Simulation summary

RuO<sub>4</sub> adsorbed on Ru/Si-terminated CsCl-type RuSi(110) precovered with 12.3 O per nm², surface cell area 0.97 nm² / rev-vdW-DF2 (remark: the surface itself rearranges; the layer rearranges into a higher form than its reference, and a lower one may exist; an adsorbed state may be short-lived; the layer has a lower arrangement that the search missed; the search may have missed a lower arrangement of the layer; may include a further rebuilding of the surface) / d<sub>min</sub>(Ru–Si), adsorbate Ru to surface Si: 2.50 Å / shortest Ru_ads–Ru_surf distance: 2.84 Å / d<sub>min</sub>(O–Si), adsorbate O to surface Si: 1.63 Å / d<sub>min</sub>(O–Ru), adsorbate O to surface Ru: 2.09 Å / longest ruthenium-oxygen bond length in the adsorbate: 2.37 Å